Computed values

CrCoS$_2$Br$_2$ in P2$_1$/m, sheet, 1 layer thick by HSE03 -> largest local spin magnetic moment μ$_{spin}$ 3.093 Bohr magnetons
Al$_4$Cu$_2$Ni in I4/mmm, point defect Ni$_{\mathrm{Al}}^{×}$, 28-site supercell by OFR2 -> electronic DOS in a window of about ±0.4 eV centered on the Fermi energy 0.328 states/eV per atom
Ni3InN in Pm-3m, Zn substituting for In, 1 in 8 by HSE06 -> substitution energy 0.1 eV
V$_5$S$_4$ in I4/m by HISS -> calculated energy band gap 0.0 eV
RuTa$_2$ in P$\bar{3}$m1 by r2SCAN+SOC -> electronic DOS in a window of about ±0.4 eV centered on the Fermi energy 0.429 states/eV per atom
Ni$_8$YCa$_3$ in Cm, point defect Ca$_{\mathrm{Ni}}^{×}$ (site 2 of 4), 36-site supercell by HSE06 -> electronic DOS in a window of about ±0.4 eV centered on the Fermi energy 0.467 states/eV per atom
Al$_5$Co$_6$Ge in Cmmm, (010) surface plane, film thickness 18.0 Å by BEEF-vdW -> net magnetic moment μ 0.0 Bohr magnetons per atom
Cd$_3$MgSeTe$_3$ in P3m1, point defect v$_{\mathrm{Cd}}^{×}$ (next to 1 Se and 3 Te), supercell size: 32 atoms, reference: pure elements by optPBE-vdW (remark: doubtful: it includes the strain energy of another functional's geometry) -> defect formation enthalpy ΔH$_f$ 2.2 eV